Calculated properties

When one impact of a neutral 25 eV Ar atom on (0001) face of α-quartz SiO2 bearing 9.7 geminal Si–OH per nm², after 2.8 HF per nm² were added (incident along the normal, on a line that passes 1.49 Å from H 2.4 Å above the top and 1.65 Å from O 1.6 Å above the top, slab at 0 K, depths below the host's highest atom, negative above it) is calculated with r²SCAN molecular dynamics (remark: the total energy wasn't well conserved; one trajectory, not a mean), the ΔE_pot(t = 38.4 fs) is 9.17 eV, the ΔE_pot(t = 39.9 fs) is 9.71 eV, the ΔE_pot(t = 81.2 fs) is 15.17 eV, the ΔE_pot(t = 158.7 fs) is 12.98 eV, the ΔE_pot(t = 250.9 fs) is 9.11 eV and the ΔE_pot(t = 304.8 fs) is 8.73 eV. When an O atom (bonded to 2 In and 1 Ga; 3.76 Å from the defect) at interstitial H (charge +1; as a hydroxyl; nearest metals In at 2.5 Å, In at 2.5 Å, In at 2.6 Å, In at 3.1 Å and Ga at 3.3 Å) in amorphous In-Ga-Zn oxide (In:Ga:Zn = 3:2:1) is calculated with r2SCAN (remark: not checked against measurements; a learned potential made the glass; without the cell's charged background, about 0.2 eV higher per unit of positive charge; with the core hole its sign may differ), the O 1s binding energy shift in the initial-state approximation, relative to the O mean in the pristine film is -0.41 eV and the defect-induced initial-state shift in the O 1s binding energy of the same atom is 0.14 eV. We ran LAK on r²SCAN geometries on BP (F-43m) with O on 6.25% of the P sites (2.7×10²¹ cm⁻³) (periodic array of neutral dopants, at the undoped r2SCAN lattice, site symmetry 3m, no spin-orbit coupling) (remark: not checked against measurements) and found that its O contribution to the conduction band minimum is 4.1 % and its CBM exchange splitting ΔEex (minority − majority) is -0.339 eV. When the Sc–Ti complex (ScSi–TiSi) in 4H-SiC in P6_3mc (4H polytype, charge 0, spin 1/2, on the quasi-cubic site of Si and the quasi-cubic site of Si, about C1 symmetry, nucleus: Sc with 4 C at 2.08 to 2.17 Å, part of the defect, 2.17 Å from the atom with the most spin) is calculated with HSE06, the ∫(ρ↑ − ρ↓) dV over the atom's Voronoi cell is 0.100 electrons, the s-orbital spin population in the atom's PAW sphere is 0.006 electrons, the atomic p spin population ρp (PAW sphere) is 0.029 electrons and the integrated d spin density inside the atomic PAW sphere is 0.096 electrons. We ran transition-state theory on r²SCAN+rVV10 on a single B adatom on Ti(0001) (remark: this method missed its lab check on barriers; the adatom is metastable, as it's lower once it enters or rearranges the surface; the program warned about an electronic state; the prefactor is assumed, and may be tenfold off) and found that its adatom hop rate per path along the easy diffusion direction at 25 °C is 2e+09 s⁻¹, its adatom hop rate per path along the easy diffusion direction at 100 °C is 1.3e+10 s⁻¹, its adatom hop rate per path along the easy diffusion direction at 250 °C is 1.1e+11 s⁻¹ and its adatom hop rate per path along the easy diffusion direction at 400 °C is 4e+11 s⁻¹. When a single Ag adatom at an A step (with a square microfacet) of Zn(0001) is calculated with PBEsol, the ΔE(terrace → step foot) is -0.988 eV. When thermal ALD of HfSi on Si-terminated HfSi(210) (axes b < c < a) from Hf(CH3)2Cp2, then SiH2I2 (doses: 10 Pa for 2 s then 100 Pa for 10 s, with 5 s purges) is calculated with a mean-field microkinetic model on rev-vdW-DF2 (worse than guessing on published processes) (remark: this model missed its lab check; the model has no sink for the precursor's carbon, so any that stays limits growth; no growth of HfSi, with solid SiC favoured; that may be false, as this functional puts deposition too far uphill), the net GPC (Hf, 100 °C) is 0.00 atoms/nm², the net GPC (Si, 100 °C) is 0.00 atoms/nm², the net GPC (Hf, 200 °C) is 0.00 atoms/nm², the net GPC (Si, 200 °C) is 0.00 atoms/nm², the net GPC (Hf, 300 °C) is 0.00 atoms/nm² and the net GPC (Si, 300 °C) is 0.00 atoms/nm². When Cu segregated to the coincidence interface between Rh(111) and Ti(0001) (solute coverage 1 atom per 1.00 nm², 16:13 coincidence cell, 13.9° rotation, Ti strained 1.6% and 1.6%) is calculated with r2SCAN (remark: this method missed its lab check; an idealized interface, with no sites tried inside the Ti; a lower structure may exist; the conductor would break within itself first), the Rice-Wang change in work of separation per solute atom, solute on the Ti fracture surface (negative if embrittling) is 0.33 eV and the ΔW_sep per unit area, solute staying with the Ti slab on separation is 0.05 J/m2. We ran binary-encounter-Bethe (BEB) theory on Hartree-Fock orbitals with an ωB97M-V threshold on gaseous Mg(iPr)2 (name: diisopropylmagnesium) (remark: not checked against measurements) and found that its total ionisation cross section σ_ion for 50 eV electrons is 19.5 Å², its total ionisation cross section σ_ion for 70 eV electrons is 20.2 Å², its total ionisation cross section σ_ion for 100 eV electrons is 19.3 Å², its total ionisation cross section σ_ion for 200 eV electrons is 14.9 Å², its total ionisation cross section σ_ion for 500 eV electrons is 8.56 Å² and its total ionisation cross section σ_ion for 1000 eV electrons is 5.14 Å². When an interstitial Cr atom in amorphous hydrogenated silicon carbonitride, a-SiCN:H, containing 39 at.% H (charge state 0, averaged over the lowest-energy site in each cell) is calculated with r2SCAN (remark: this method missed its lab check; the glass is a bond-switching model), the separation of the chromium atom from its closest neighbor is 1.90 Å. When cleavage through a sheet of N on Si sites in the (111) plane of cubic CoSi2 in Fm-3m (fluorite-type structure, 2.05 N per nm² (1 per 4 primitive surface cells), charge-neutral cell, cleaved between atomic planes 1.53 Å apart, Si-terminated on both sides) is calculated with r²SCAN+rVV10 on r²SCAN geometries (remark: not checked against measurements; r2SCAN probably overstates the clean faces' magnetism), the change in relaxed work of separation per N atom (bulk-to-surface segregation energy, negative if embrittling) is -1.84 eV, the relative change in relaxed W_sep vs. the pure crystal is -15.7 % and the energy per unit cross-sectional area to cleave into two relaxed surfaces is 3.24 J/m2. We ran r2SCAN on missing In atom with 3 H atoms added, near the boundary of amorphous HfO2 on amorphous In2O3 (at a depth of 3.0 Å in amorphous In2O3 from interface 1) (remark: one site in one model; includes a wider rearrangement of the stack; not checked against measurements) and found that its E_bind (>0 if bound) with respect to 3 separate H_i at 4.9 Å inside a-In2O3, EF at the a-In2O3 mid-gap is -0.45 eV and its binding energy (positive if bound) relative to 3 separate atoms of interstitial H 4.9 Å into the amorphous In2O3, Fermi level at the CBM of amorphous In2O3 is 0.90 eV. When the S–Ti complex (SO–TiHf) in monoclinic HfO2 in P2_1/c (charge -2, spin 1, on the O site with 3 Hf at a mean 2.08 Å, about C1 symmetry, nucleus: S with 1 Ti at 2.33 Å and 3 Hf at 2.36 to 3.07 Å, part of the defect, 2.33 Å from the atom with the most spin) is calculated with HSE06 (remark: the isotropic part lacks core polarization), the sulfur-33 hyperfine interaction principal value closest to zero is -5.50 MHz, the sulfur-33 hyperfine interaction principal value of second-largest magnitude is -6.01 MHz and the ³³S HFC tensor principal component (largest in magnitude) is -6.43 MHz. When cleavage on the (111) plane of cubic MgO in Fm-3m (interlayer spacing 1.21 Å at the cut, O termination on one face and Mg on the other) is calculated with r²SCAN+rVV10 on r²SCAN geometries (remark: not checked against measurements; may depend on the slab's thickness), the Griffith work of fracture after relaxation in a 1×1 in-plane cell (both fracture surfaces together) is 12.05 J/m2 and the unrelaxed work of separation (both surfaces combined) is 12.83 J/m2. When a Zn atom (bonded to 4 O; 2.95 Å from the defect) at an O vacancy (charge +2; the missing O was bonded to 2 In and 2 Zn; nearest metals Zn at 2.3 Å, In at 2.3 Å, In at 2.4 Å, Zn at 2.9 Å and Zn at 3.2 Å) in amorphous In-Ga-Zn-O (In:Ga:Zn = 1:1:2) is calculated with LAK on r²SCAN geometries (remark: such values missed their lab check; a learned potential made the glass; includes a lasting rearrangement of the glass), the ⁶⁷Zn quadrupole coupling constant (C_Q) is -31.4 MHz. We ran rev-vdW-DF2//r²SCAN+rVV10 on the removal of one surface atom as IrBr(g) on initially clean Ir(100) after adsorption of 10.2 Br atoms per nm² (A = 1.18 nm² per surface cell) (remark: not checked against measurements; an upper bound) and found that its E_rem, lowest value among the sites found, any ligands sourced from the surface is 6.90 eV. We ran rev-vdW-DF2 with spin-orbit coupling on a 6-layer stack of BN in Ab Ca Bc Ca Ab Bc stacking (stacking sequence read from the bottom up, capital letters denote anions) (remark: not checked against measurements) and found that its VBM at K relative to the vacuum level above is -5.672 eV, its share of the VBM partial charge density in layer 1 from the bottom is 0.00 %, its share of the VBM partial charge density in layer 2 from the bottom is 0.00 %, its share of the VBM partial charge density in layer 3 from the bottom is 100 %, its share of the VBM partial charge density in layer 4 from the bottom is 0.00 % and its share of the VBM partial charge density in layer 5 from the bottom is 0.00 %. We ran r²SCAN+rVV10 on the rearranged hydroxylated (OH-terminated) hexagonal La2O3(0001) surface at an adsorbed HCl coverage of 6.7 nm⁻² (A = 1.20 nm² per surface cell) (remark: a rebuilt layer, which a real surface needn't reach) and found that its mean Bader charge before the modification, lifted surface La bonded to 3 Cl of the added atoms is 2.15 e, its mean q_Bader(La) after modification, lifted surface La bonded to 3 added Cl atoms is 2.19 e, its mean intact La–O back-bond length prior to modification for a raised surface La atom that binds 3 added Cl is 2.523 Å and its average length of the intact La–O back bonds after surface modification (lifted surface La bonded to 3 added Cl) is 2.500 Å. When cubic NiSi2 in Fm-3m (fluorite, sheared on the (001) plane in the [110] direction, all other stresses relaxed to zero) is calculated with r2SCAN, the shear-induced dilatation at 1.4% shear strain is 0.0 %, the shear-induced dilatation at 3.5% shear strain is 0.1 %, the shear-induced dilatation at 7% shear strain is 0.2 %, the shear-induced dilatation at 10.5% shear strain is 0.5 %, the shear-induced dilatation at 14% shear strain is 0.9 % and the shear-induced dilatation at 17.5% shear strain is 1.5 %. When the reaction Ru(chd)* → Ru* + chd* on Al/Ru-terminated RuAl(110) (chd: 1,3-cyclohexadiene) is calculated with rev-vdW-DF2 (remark: this method puts whole depositions too far uphill), the surface reaction energy ΔE, each adsorbate in its own cell is 0.25 eV. We ran HSE06 (partly with r²SCAN force constants) + T-matrix and Boltzmann transport on Fe at the Zr position (FeZr) in baddeleyite (ZrO2) (orientation-averaged, defect charge -1, spin moment 5 μB, concentration 1·10²⁰ cm⁻³, neglecting scattering by free electrons and holes) (remark: the same calculation in r2SCAN missed its lab check on dopants that give free carriers; the defect's scattering is probably a little low; leaves out scattering by the defect's spin or reorientation; the host's anharmonic force constants fit less well than usual) and found that its relative decrease in lattice thermal conductivity κL at 300 K is 14 % and its increase in thermal resistivity at 300 K is 15 m K/kW. When the A step (close-packed, with a square microfacet) on the (111) surface of Ni in Fm-3m (unreconstructed, one layer high, from the vicinal (112) surface with terraces 5.7 Å wide) is calculated with RPBE on rescaled PBEsol geometries (remark: the same calculation in r2SCAN+rVV10 missed its lab check), the formation energy per step-edge period is 363 meV and the ledge energy per unit length is 144.6 meV/Å. We ran PBEsol on RuSi in Pm-3m (in uniaxial strain normal to (110), lateral lattice held) and found that its true stress at 1.2% tensile strain is 4.75 GPa, its true stress at 3% tensile strain is 11.3 GPa and its true stress at 6% tensile strain is 20.3 GPa. When the Mg–vacancy complex (MgSc–VSc) in C-type Sc2O3 (lowest-energy configuration for each charge state) is calculated with r2SCAN (remark: the supercell may bias an open shell's anisotropy; not checked against measurements), the (dE_f/dε_∥)_min over orientations, (001) biaxial strain, tension positive, q = -1, EF = E_VBM is -67 meV/%, the largest (most positive) strain derivative of the formation energy among defect orientations, (001) biaxial tension, charge state -1, Fermi level at the valence band maximum is 38 meV/%, the lowest slope of formation energy vs. tensile strain among defect orientations, uniaxial stress along [110], charge -1, Fermi level at the valence band maximum is -66 meV/% and the strain coefficient of the formation energy (tension positive) for uniaxial loading along [110] with free lateral relaxation, most positive over orientations, charge -1, Fermi level at EV is 95 meV/%.